Computed values

## NH-terminated TiN(111) (1 ML of NH on the sites of the next N layer), surface Ti atom (bonded to 3 N, and to 2 F of the adsorbate; 1.0 Å above the adsorbate-free surface's top heavy atom) beside reacted ClF3 (split into ClF2 (on Ti) and F (on Ti)), coverage 1.08 × 10¹⁴ cm⁻²
r2SCAN ΔSCF on r2SCAN+rVV10 geometries results
remark: its lab check passed, but had no case like this; an idealized termination; other products may be lower
Ti 2p3/2 binding energy shift relative to the substrate peak: 1.45 eV
initial-state part of BE(Ti 2p3/2) − BE(substrate Ti 2p3/2): 0.91 eV
screening component of the substrate-referenced titanium 2p3/2 binding-energy shift: 0.54 eV

## hydroxyl-covered anatase TiO2(001) with a terminal OH density of 4.7 × 10¹⁴ cm⁻², Ti atom (in Cl3Ti; bonded to 3 Cl, and to 2 O of the surface) of the adsorbed product of the step O-H* + TiCl4 → O-TiCl3* + HCl, coverage 0.78 × 10¹⁴ cm⁻²
PBEsol ΔSCF on r2SCAN+rVV10 geometries results
remark: not checked against measurements; the real surface's full reconstruction is left out; the product may have lower forms; less sure for a transition metal in a compound
Ti 2p3/2 binding energy shift relative to Ti bonded to 4 Cl in gas-phase TiCl4: -1.90 eV